We ran MACE-MPA-0 (machine-learned potential) on a neutral Al vacancy (next to 5 Ni and 3 Ru) in RuNi2Al3 in P-3m1 (36-atom cell, from the pure elements) and found that its formation energy is 2.71 eV.